| Formula | Symmetry | System | Functional | Result |
|---|---|---|---|---|
| Zr₂AuAl intermetallic | I4/mmm | - | LAK | near-Fermi-level density of states (DOS, window half-width ≈ 0.2 eV) 0.881 states/eV per atom; mean Fermi velocity ⟨vF⟩ 3.929 10⁵ m/s |
| MoCoSi | P4/nmm | - | r²SCAN | near-Fermi-level density of states (DOS, window half-width ≈ 0.2 eV) 0.515 states/eV per atom; arithmetic mean of the Voigt and Reuss shear moduli 133.8 GPa; VRH-averaged elastic modulus E 341.8 GPa; structural energy difference relative to the Pnma form 67.76 meV per atom; Hill-averaged Poisson ratio 0.277; vL (polycrystal) 7.324 km/s |
| Lu₂AsTe | P6₃/mmc | - | PBEsol | bulk modulus K 80 GPa |
| Mg2Hg2SSe3 | P3m1 | - | r²SCAN | effective mass of electrons 0.09 m_0 |
| ZrNbCr₂Ge₂ (zirconium niobium chromium germanide) | P4mm | - | PBEsol | volume 15.1 A^3/atom |
| ε-Co₃N | - | - | SCAN | net spin moment 0.89 Bohr magnetons per atom |
| KLuO₂ (potassium lutetium oxide) | P6₃/mmc | at 5 GPa | OFR2 | volume 14.3 A^3/atom |
| Pd3Fe7 | C2/m | spins ferromagnetic | r2SCAN+rVV10 | net spin moment 2.18 Bohr magnetons per atom |
| ordered ZrSe₁.₆Te₀.₄ | P3m1 | biaxially strained by -1% in the (0001) plane | optB88-vdW | near-Fermi-level density of states (DOS, window half-width ≈ 0.4 eV) 0.234 states/eV per atom |
| K₄WO₅ (potassium tungsten oxide) | I4 | - | HSE06 | calculated minimum direct band gap 4.781 eV |
| K₂Se₅ (potassium selenide) | C2/m | - | PET-MAD-S 1.6 (machine-learned potential) | volume 29.4 A^3/atom |
| BaAs2O6 | C2/c | +1.5% uniaxial strain along [001], other dimensions held | r²SCAN | effective mass of electrons 0.51 m_0 |
| MnPtPdSn intermetallic | F-43m | at 4 GPa | PBEsol | volume 15.6 A^3/atom |
| P₄SO₆ | P2₁/c | - | r2SCAN+rVV10 | calculated band gap 3.69 eV |
| MgIr₂S₆ (magnesium iridium sulfide) | Cmmm | - | r²SCAN | formation energy -0.37 eV per atom |
| Sc₅Ge₃ (scandium germanide) | P6₃/mcm | - | HISS | near-Fermi-level density of states (DOS, window half-width ≈ 0.4 eV) 0.396 states/eV per atom |